Calculated properties

compound  space group  system  method  remark  result
HfZrO4  P-1  interstitial Pd, an ordered alloy  DD-RSH-CAM  a lower state may be missing; the carriers may be the host's own; a charge may not be stable; a further charge may be stable; this method missed its lab check  highest stable charge state 4 e
β-Si3N4(0001) with 6.0 NH2 and 6.0 NH per nm²  -  band of the rock of CH3 bonded to Si (the lower in wavenumber of 2 such; one mode per cell) at the reacting site after the step N-H* + SiMe2(NMe2)2 → N-SiMe2(NMe2)* + HNMe2, 1.5 nm² cell  GGA-PBEsol  such values missed their lab check in r2SCAN+rVV10; the product may have lower forms  harmonic vibrational frequency 718 cm-1
orthorhombic Hf0.5Zr0.5O2(100) on amorphous SiO2  -  Zr atom (bonded to 6 O at 2.04 to 2.43 Å and 1 Zr at 3.28 Å; 2.0 Å from the defect's centre; 4.2 Å into the orthorhombic Hf0.5Zr0.5O2 from the interface) at an O vacancy (charge -2; 5.9 Å into the orthorhombic Hf0.5Zr0.5O2 from the interface) in a stack  HSE  one small model of the interface; the alloy is an ordered stand-in  ground-state Zr partial charge from intrinsic atomic orbitals 1.14 e
the aqueous cleavage of the Ga-O bond of [Ga(OH)3-OSi(OH)3]⁻ (a cluster model of a silicate of Ga) by H3PO4  -  3 further explicit waters, etchant at 1 mol/L, a path on which the metal first binds the new group  ωB97M-V/C-PCM//B3LYP-D4  this method missed its lab check; the metal has fewer neighbors than in many solids, so may react far more easily than its film; the metal may hold too few waters; ωB97M-V's barriers on metals are below measured ones; forms with a further bridge, which can be much lower, were left out  Δ‡G at 25 °C (greatest increase from the reactants or any preceding local minimum) 52.8 kJ/mol; log10 of the pseudo-first-order Eyring rate constant per bond in s⁻¹ at 25 °C and 1 mol/L etchant 3.6
rutile tin dioxide  -  gallium–indium complex (Ga_Sn–In_Sn), charge-state-specific ground-state geometry  HSE  the supercell may bias an open shell's anisotropy; not checked against measurements  E_f(strained) − E_f(unstrained) for q = -1 at EF = E_VBM, hydrostatic ΔV/V0 = -1.5% 24 meV; E_f(strained) − E_f(unstrained) for q = -1 at EF = E_VBM, hydrostatic ΔV/V0 = +1.5% -29 meV; change in defect formation energy at -2% biaxial strain in the (001) plane for charge state -1, with the Fermi level at the VBM 74 meV; change in defect formation energy at +2% biaxial strain in the (001) plane for charge state -1, with the Fermi level at the VBM -97 meV; change in defect formation energy at -1% strain under uniaxial stress along [100], charge state -1, Fermi level at the VBM 10 meV; change in defect formation energy at +1% strain under uniaxial stress along [100], charge state -1, Fermi level at the VBM -8 meV
amorphous In-Ga-Zn oxide (In:Ga:Zn = 4:1:1)  -  O atom (bonded to 1 In and 2 Ga at 1.84 to 2.08 Å), defect-free, quenched sample 5  r2SCAN with semicore states  such values missed their lab check; a learned potential made the glass  nuclear quadrupole coupling constant C_Q of ¹⁷O 4.51 MHz
cubic cadmium telluride  -  substitutional palladium impurity at the cadmium site (Pd_Cd), net magnetization 3 μB (q = +1), 2 μB (q = 0)  HSE  from an extrapolated curve; such barriers missed their lab check, and real ones can be far lower  classical e⁻ capture barrier (CCD curve crossing, q_initial = +1) 1.35 eV
diamond cubic silicon  Fd-3m  carbon–indium complex (C_Si–In_Si), 0 charge state, S = 1/2, symmetry close to Cs  PBEsol on HSE06 geometries  the cell is far too small for this state  total carbon spin population 0.01 electrons; total indium spin population 0.04 electrons; total silicon spin population 0.95 electrons
amorphous In-Ga-Zn oxide (In:Ga:Zn = 1:1:2)  -  In atom (bonded to 6 O at 2.07 to 2.27 Å), defect-free, quenched sample 8  r2SCAN with semicore states  such values missed their lab check, which had only other elements; a learned potential made the glass  nuclear quadrupole interaction constant C_Q(¹¹⁵In) 169 MHz
zircon (ZrSiO4)  -  fluorine–vacancy complex (F_O–V_Zr), charge -1, atom: O with 1 O at 1.49 Å and 1 Si at 1.70 Å, 1.9 Å from the defect  r2SCAN ΔSCF  such values missed their lab check; less sure, as charge may have moved towards the hole  O 1s core-level binding energy shift from the defect-free crystal 1.71 eV; core-hole screening component of the oxygen 1s XPS chemical shift vs. the defect-free crystal -0.12 eV
AlAs (aluminum arsenide)  F-43m  Si on Al's site at the As core of the 90° Shockley partial, Burgers vector 1/6⟨112⟩, line along ⟨110⟩, glide plane (111), core structure: glide set, with the double-period reconstruction, one defect per 16.1 Å of line  HSE06 on r2SCAN geometries  not checked against measurements  thermodynamically stable defect charge state at the core, midgap Fermi level 1 e; equilibrium charge state q in the bulk for EF = E_VBM + Eg/2 1 e
the reaction AlH(CH3)2* → Al(CH3)2* + H* on Al/Ni-terminated NiAl(110) precovered with 2.4 (Cp) per nm²  -  1.64 nm² cell  rev-vdW-DF2  this method missed its lab check on clean surfaces' barriers; the layer rearranges into a higher form than its reference, and a lower one may exist; the search may have missed a lower arrangement of the layer  intrinsic activation energy of the surface step, from the adsorbed reactant 0.14 eV; transition-state energy relative to the separately adsorbed products 0.22 eV
the reaction Rh(CH2CHCH2)3* → Rh(CH2CHCH2)2(CH2CHCH)* + H* on Rh(111) precovered with 1.9 CH2CHCH2 per nm²  -  1.57 nm² cell  harmonic transition-state theory on r2SCAN+rVV10//rev-vdW-DF2  the same calculation in rev-vdW-DF2 missed its lab check on clean surfaces' barriers; the barrier may be far too high, as the path may not begin at the reactant's lowest pose; any barrier to entering the layer is left out; the slab's lower magnetic state isn't used; may be too fast, as any rise to the separated fragments isn't counted  log10 of the reactive sticking coefficient at 300 °C, neglecting site blocking by the layer 0.0
zinc-blende GaAs  F-43m  Cu on Ga's site next to Se on As's site, charge -1, atom: As with 1 Cu at 2.35 Å and 3 Ga at 2.42 to 2.43 Å, 2.4 Å from the defect  r2SCAN ΔSCF  such values missed their lab check; one k-point can split like atoms by about 0.3 eV  As 3d core-level binding energy shift from the defect-free crystal -0.69 eV; As 3d BE shift due to initial-state effects, relative to the perfect lattice -0.71 eV; core-hole screening component of the arsenic 3d XPS chemical shift vs. the defect-free crystal 0.02 eV
pristine In0.5Ga0.5As(110)  -  O atom (bonded to Mo) of intact adsorbed MoO2Cl2, adsorbate coverage of 0.69 per nm²  r2SCAN+rVV10  the alloy is an ordered stand-in  d(O–Mo) 1.67 Å; height relative to the topmost heavy atom of the surface before adsorption 2.3 Å
a-Al2O3 (7.2 OH/nm²)  -  Zr atom (bonded to 4 N, and to O of the surface) of intact adsorbed Zr(NMe2)4, adsorbate coverage of 0.45 per nm²  r2SCAN ΔSCF on r2SCAN+rVV10 geometries  not checked against measurements; one small patch, and a learned potential made the glass; the surface is metastable, as it has a lower form; at best metastable, as a reacted form is lower; less sure for a transition metal in a compound  Zr 3d5/2 core-level shift vs. Zr bonded to 4 N in gas-phase Zr(NMe2)4 0.63 eV; initial-state part of the Zr 3d5/2 shift (relative to Zr bonded to 4 N in gaseous Zr(NMe2)4) 1.30 eV; final-state (screening) part of the Zr 3d5/2 shift (relative to Zr bonded to 4 N in gaseous Zr(NMe2)4) -0.67 eV